ordered LiTa0.5Nb0.5S3 [P4/m] by SevenNet-l3i5 (machine-learned potential) → G_VRH 26.56 GPa, aggregate Young's modulus Y (VRH) 71.01 GPa, elastic constant C11 99.83 GPa, elastic constant C12 67.52 GPa, elastic constant C13 33.80 GPa, elastic constant C33 191.7 GPa
Hg3SSeTe [P3m1], on the lattice of Cd3SSeTe by DFT-PBE (remark: doubtful: the k-mesh, or the interpolation on it, may be too coarse) → G_VRH 10.37 GPa, aggregate Young's modulus Y (VRH) 28.98 GPa, elastic constant C11 63.51 GPa, elastic constant C12 41.75 GPa, ν (Hill average) 0.397, polycrystalline longitudinal sound velocity 2.821 km s⁻¹
Cd3In [Pm-3m] by DFT-r2SCAN → V/N 22.7 Å^3/atom
Fe3CoNi2B6 [Amm2] by MACE-MPA-0 (machine-learned potential) → lowest q = 0 optical phonon frequency ν_opt (minus sign if imaginary) 145.4 1/cm